Calculated properties

[binary-encounter-Bethe (BEB) theory on G0W0 levels//ωB97X-D3(BJ)] gaseous BH2(AsH3), name: (arsine)dihydridoboron (remark: not checked against measurements): ⟨σ_ion v⟩ for Maxwellian electrons at kT_e = 2 eV = 8.6e-16 m³/s, ⟨σ_ion v⟩ for Maxwellian electrons at kT_e = 3 eV = 4.2e-15 m³/s, ⟨σ_ion v⟩ for Maxwellian electrons at kT_e = 5 eV = 1.9e-14 m³/s, ⟨σ_ion v⟩ for Maxwellian electrons at kT_e = 10 eV = 7.7e-14 m³/s
[DFT-HSE06] near-interface carbon interstitial in SiO2/4H-SiC(1-100), 1.0 Å into the amorphous SiO2 from interface 2, bonded to 1 C + 1 O at charge +2, bonded to 1 C + 1 O + 1 Si at charge -2 (remark: one site in one model): total spin magnetization in charge state +1 = 1 Bohr magnetons, nearest-neighbor distance of the C atom, to O, charge state +1 = 1.232 Å, IAO charge of the C atom, charge state +1 = 0.36 e, largest atomic Hirshfeld spin population, on C, charge state +1 = 0.54 Bohr magnetons